{"compound": "TaWSe4", "system": "sheet", "method": "DFT-PBEsol", "electronic density of states near the Fermi level (within about 0.2 eV) [states/eV per atom]": 0.538}
{"compound": "orthorhombic NbMoRuCo", "space_group": "No. 47", "method": "DFT-r2SCAN", "electronic density of states near the Fermi level (within about 0.2 eV) [states/eV per atom]": 1.013, "average vF [10⁵ m/s]": 4.608}
{"compound": "trigonal SrZn2Sb2", "space_group": "No. 164", "system": "at 2 GPa", "method": "DFT (LDA)", "remark": "doubtful", "electronic density of states near the Fermi level (within about 0.2 eV) [states/eV per atom]": 0.047}
{"compound": "LiLaZn4Ge4", "space_group": "P4mm", "system": "-3% uniaxial strain along [110]", "method": "DFT-PBEsol", "electronic density of states near the Fermi level (within about 0.2 eV) [states/eV per atom]": 0.185, "strain energy Es [meV atom⁻¹]": 3.652, "uniaxial stress (tension positive) [GPa]": -2.515}
{"compound": "orthorhombic Ca2PtZn", "space_group": "No. 38", "system": "uniaxial [010] strain of +1.6%", "method": "DFT-PBE", "electronic density of states near the Fermi level (within about 0.2 eV) [states/eV per atom]": 0.564, "average vF [10⁵ m/s]": 4.901, "strain energy Es [meV atom⁻¹]": 0.491, "uniaxial stress (tension positive) [GPa]": 0.597}
{"compound": "tetragonal ScNiO3", "space_group": "No. 99", "method": "PBE+U", "electronic density of states near the Fermi level (within about 0.2 eV) [states/eV per atom]": 0.195}
{"compound": "monoclinic TaWS2Se2", "space_group": "No. 12", "method": "MS2", "electronic density of states near the Fermi level (within about 0.2 eV) [states/eV per atom]": 0.489}
{"compound": "1T-nickel ditelluride", "space_group": "No. 164", "method": "PBE+D3(BJ)", "electronic density of states near the Fermi level (within about 0.2 eV) [states/eV per atom]": 0.535, "average vF [10⁵ m/s]": 5.957, "direction-averaged Drude plasma frequency [eV]": 5.479, "bare in-plane plasma frequency ωp,ab [eV]": 5.574, "c-axis Drude plasma frequency [eV]": 5.284, "ρ × λ (directional average) [10⁻¹⁶ Ω m²]": 12.24}
{"compound": "Ta2NbAl6", "space_group": "C222", "method": "revPBE", "electronic density of states near the Fermi level (within about 0.2 eV) [states/eV per atom]": 0.712}
{"compound": "VGeSi", "space_group": "F222", "system": "+2.4% biaxial strain in the (010) plane, other dimensions held", "method": "DFT-PBE", "electronic density of states near the Fermi level (within about 0.2 eV) [states/eV per atom]": 0.707, "strain energy Es [meV atom⁻¹]": 19.79, "mean in-plane normal stress in the tension-positive convention [GPa]": 8.851}
{"compound": "hexagonal Ru3Ni", "space_group": "No. 187", "system": "(0001)-plane biaxial strain: +3%", "method": "DFT-PBE", "electronic density of states near the Fermi level (within about 0.2 eV) [states/eV per atom]": 1.060, "average vF [10⁵ m/s]": 3.829, "strain energy Es [meV atom⁻¹]": 38.76, "mean in-plane normal stress in the tension-positive convention [GPa]": 14.51}
{"compound": "rhombohedral RuRhCo2", "space_group": "No. 166", "method": "RPBE", "electronic density of states near the Fermi level (within about 0.2 eV) [states/eV per atom]": 1.382, "average vF [10⁵ m/s]": 3.457, "spin polarisation near the Fermi level [%]": -18.51, "largest local magnetic moment (spin contribution) [μB]": 1.405}
{"compound": "CoTi2", "space_group": "Fm-3m", "method": "optB88-vdW", "electronic density of states near the Fermi level (within about 0.2 eV) [states/eV per atom]": 0.988, "average vF [10⁵ m/s]": 2.985, "arithmetic mean of the Voigt and Reuss shear moduli [GPa]": 13.32, "Young's modulus (Voigt–Reuss–Hill average) [GPa]": 38.73, "single-crystal elastic constant C11 [GPa]": 224.7, "single-crystal elastic constant C12 [GPa]": 95.99}
{"compound": "beta-cobalt aluminide", "method": "DFT-PBE", "electronic density of states near the Fermi level (within about 0.2 eV) [states/eV per atom]": 0.437, "average vF [10⁵ m/s]": 2.980, "arithmetic mean of the Voigt and Reuss shear moduli [GPa]": 109.5, "Young's modulus (Voigt–Reuss–Hill average) [GPa]": 273.0, "single-crystal elastic constant C11 [GPa]": 279.6, "single-crystal elastic constant C12 [GPa]": 131.8, "measured": "Young's modulus 294 GPa (B2)"}
{"compound": "orthorhombic CdSn2ZnO4", "space_group": "No. 25", "system": "at 6 GPa", "method": "r2SCAN+D3(BJ)", "electronic density of states near the Fermi level (within about 0.2 eV) [states/eV per atom]": 0.103}
{"compound": "HfZr2N3", "space_group": "I4/mmm", "method": "DFT-PBEsol", "electronic density of states near the Fermi level (within about 0.2 eV) [states/eV per atom]": 0.314}
{"compound": "L12 Pt3Ga", "system": "uniaxial [111] strain of -1.5%", "method": "DFT-PBEsol", "electronic density of states near the Fermi level (within about 0.2 eV) [states/eV per atom]": 0.618, "average vF [10⁵ m/s]": 3.567, "strain energy Es [meV atom⁻¹]": 3.168, "uniaxial stress (tension positive) [GPa]": -4.534}
{"compound": "tetragonal Cu3Mg2CdSb4", "space_group": "No. 111", "method": "DFT-PBE", "electronic density of states near the Fermi level (within about 0.2 eV) [states/eV per atom]": 0.388}
{"compound": "Heusler TiCo2Mn", "space_group": "Fm-3m", "system": "+2.4% shear strain between [110] and [001]", "method": "DFT (LDA)", "electronic density of states near the Fermi level (within about 0.2 eV) [states/eV per atom]": 0.481, "average vF [10⁵ m/s]": 2.974, "spin polarisation near the Fermi level [%]": 64.32, "largest local magnetic moment (spin contribution) [μB]": 3.380}
{"compound": "rhombohedral AuAg2PdIn", "space_group": "No. 160", "system": "(0001)-plane biaxial strain: -1.2%", "method": "DFT-r2SCAN", "electronic density of states near the Fermi level (within about 0.2 eV) [states/eV per atom]": 0.290, "strain energy Es [meV atom⁻¹]": 1.495, "mean in-plane normal stress in the tension-positive convention [GPa]": -1.220}
{"compound": "tetragonal Ag2PdPbO4", "space_group": "No. 119", "method": "DFT-PBEsol", "electronic density of states near the Fermi level (within about 0.2 eV) [states/eV per atom]": 0.437}
{"compound": "trigonal TaMoS2Te2", "space_group": "No. 156", "system": "at 2 GPa", "method": "PBE+D3(BJ)", "electronic density of states near the Fermi level (within about 0.2 eV) [states/eV per atom]": 0.646}
{"compound": "monoclinic W3Ge2Si4", "space_group": "No. 8", "method": "DFT-PBE", "remark": "doubtful", "electronic density of states near the Fermi level (within about 0.2 eV) [states/eV per atom]": 0.126}
{"compound": "tetragonal CoRuAl2", "space_group": "No. 123", "method": "WC", "electronic density of states near the Fermi level (within about 0.2 eV) [states/eV per atom]": 0.558, "average vF [10⁵ m/s]": 3.908}
{"compound": "rhombohedral CoNiSi4", "space_group": "No. 166", "system": "(0001)-plane biaxial strain: -1%", "method": "LDA (VWN)", "electronic density of states near the Fermi level (within about 0.2 eV) [states/eV per atom]": 0.177}
{"compound": "orthorhombic PdPtSTe", "space_group": "No. 25", "method": "DFT (LDA)", "remark": "doubtful", "electronic density of states near the Fermi level (within about 0.2 eV) [states/eV per atom]": 0.165}
{"compound": "hexagonal molybdenum mononitride", "space_group": "No. 194", "system": "(0001)-plane biaxial strain: +0.8%", "method": "DFT (LDA)", "electronic density of states near the Fermi level (within about 0.2 eV) [states/eV per atom]": 0.405}
{"compound": "hexagonal GeSiN2", "space_group": "No. 187", "method": "optB88-vdW", "electronic density of states near the Fermi level (within about 0.2 eV) [states/eV per atom]": 0.473, "average vF [10⁵ m/s]": 4.879}
{"compound": "B1 tantalum carbide", "method": "PBE+SOC", "electronic density of states near the Fermi level (within about 0.2 eV) [states/eV per atom]": 0.322, "average vF [10⁵ m/s]": 9.389}
{"compound": "PbSiGe2", "space_group": "P-4m2", "system": "+0.5% biaxial strain in the (001) plane", "method": "DFT (LDA)", "electronic density of states near the Fermi level (within about 0.2 eV) [states/eV per atom]": 0.045, "strain energy Es [meV atom⁻¹]": 0.396, "mean in-plane normal stress in the tension-positive convention [GPa]": 0.539}
{"compound": "orthorhombic TiTaSi4", "space_group": "No. 22", "method": "DFT-PBE", "electronic density of states near the Fermi level (within about 0.2 eV) [states/eV per atom]": 0.262}
{"compound": "cubic Zr4CN3", "space_group": "No. 221", "system": "(001)-plane biaxial strain: -3%", "method": "rSCAN", "electronic density of states near the Fermi level (within about 0.2 eV) [states/eV per atom]": 0.262}